First-principles data

formula	space group	system	method	remark	result
freestanding (111) membrane of 5 cation layers taken from the rhombohedral R3 polymorph of HfO2	-	indexed on a 5.1 × 5.1 × 5.1 Å cell, 1×2 cell, with 1 × (O²⁻ added on the positive face and O²⁻ taken off on the negative face) per 88 Å² cell, faces named by its polarization as cut	LDA on r2SCAN+rVV10 geometries	not checked against measurements	E(parent bulk) − E(monoclinic P21/c bulk) 182.9 meV per cation
the aqueous cleavage of the Si-Si bond of SiH2(OH)-SiH2OH (a cluster model of silicon) by water	-	3 further explicit waters, in pure water, associative path	PBE0-D3(BJ)/SMD//B3LYP-D4	this method missed its lab check	Gibbs energy of activation at 25 °C taken as the largest increase from the reactants or any preceding minimum 106.7 kJ mol⁻¹; base-10 logarithm of the per-bond Eyring rate (s⁻¹) in neat water at 25 °C -5.9
Pca2₁ HfO2 with 3.12% Si on the cation sites	-	cell and ions relaxed to zero stress, single Hf31SiO64 SQS cell, single-domain state, 1 along the long axis, 3 along P measured from the fluorite phase	DFT-r2SCAN	not checked against measurements	C44 87 GPa; C55 73 GPa; C66 116 GPa
C	Fd-3m	shear plane (111), shear direction [11-2], constant isotropic confining pressure 4 GPa, all other stresses relaxed, stress and strain zeroed after pressurization	DFT-r2SCAN	-	ε⊥ (normal to the slip plane) at shear strain γ = 21% 1.5 %; ε⊥ (normal to the slip plane) at shear strain γ = 24.5% 2.0 %; ε⊥ (normal to the slip plane) at shear strain γ = 28% 2.4 %; ε⊥ (normal to the slip plane) at shear strain γ = 31.5% 2.8 %; ε⊥ (normal to the slip plane) at shear strain γ = 33.2% 3.0 %
gas-phase dissociative electron attachment e⁻ + Ru(EtCp)Me(CO)2 → Ru(EtCp)(CO)2 + CH3⁻	-	-	ωB97M-V//ωB97X-D3(BJ)	not checked against measurements	thermodynamic threshold (T = 0 K) 2.29 eV
amorphous oxide with a metal composition of In:Ga:Zn = 2:2:1	-	O atom (bonded to 2 Ga and 1 Zn; 2.70 Å from the defect) at interstitial H (charge -1; as a hydroxyl; nearest metals Zn at 2.4 Å, Ga at 2.5 Å, In at 2.5 Å, In at 3.0 Å and Ga at 3.2 Å)	LAK on r2SCAN geometries	such values missed their lab check; a learned potential made the glass; it may ionize in a larger cell; metals trap two of the electrons, and in HSE06 such forms are almost never as stable as charge +1	¹⁷O QCC (C_Q) 4.60 MHz
InGaZnO4 in a low-density amorphous state at 5.24 g/cm³	-	Ga atom (bonded to 4 O; 3.50 Å from the defect) at an O vacancy holding two H (charge +2; as one H on metal and a hydroxyl; the missing O was bonded to 1 In, 1 Ga and 1 Zn; nearest metals Ga at 1.6 Å, Zn at 2.0 Å, Zn at 3.0 Å, In at 3.0 Å and In at 3.6 Å)	DFT-r2SCAN	such values missed their lab check; a learned potential made the glass	NQCC C_Q for Ga-71 9.0 MHz; electric-field-gradient (EFG) asymmetry η 0.41
free pair of neutral sulfur and argon atoms	-	lowest electronic state found, unrestricted calculation	scalar-relativistic r2SCAN	-	net number of unpaired electrons at 1 Å 0.00; net number of unpaired electrons at 1.1 Å 0.00; net number of unpaired electrons at 1.2 Å 0.00; net number of unpaired electrons at 1.3 Å 0.00; net number of unpaired electrons at 1.4 Å 0.00; net number of unpaired electrons at 1.5 Å 0.00
Si(CH3)3-NHSiH3 in water	-	before the bond indicated by the dash is attacked	B3LYP-D4/C-PCM	-	Si-N bond distance (bond to the leaving group) 1.749 Å
lutetium vacancy defect at the (110)-oriented surface of CrB-type LuSi terminated by silicon atoms	-	bulk-truncated surface, most stable termination	RPBE	not checked against measurements; its lowest form is 2 × Si vacancy plus Lu vacancy plus 2 × Si adatom; a lower form of the defect may exist; uses lower magnetic states in which it wasn't relaxed	E_f^eff at 300 °C (relative to stoichiometric bulk) 1.28 eV
adsorbed SiBr2I on Si-terminated C54-TiSi2(111)	-	-	rev-vdW-DF2	-	net atoms-in-molecules (AIM) charge of the adsorbate -0.50 e; adsorbate-induced work function change, one adsorbate per 1.36 nm² 0.49 eV; maximum harmonic vibrational wavenumber of the adsorbate 364 cm⁻¹
Ga2O3 in the amorphous state	-	O atom (bonded to 3 Ga; to 4 Ga without the defect; 3.39 Å from the defect) at interstitial H (charge +1; as a hydroxyl; nearest metals Ga at 2.4 Å, Ga at 2.4 Å, Ga at 2.7 Å, Ga at 2.7 Å and Ga at 2.7 Å)	DFT-r2SCAN	such values missed their lab check; a learned potential made the glass	¹⁷O QCC (C_Q) -4.99 MHz; electric-field-gradient (EFG) asymmetry η 0.66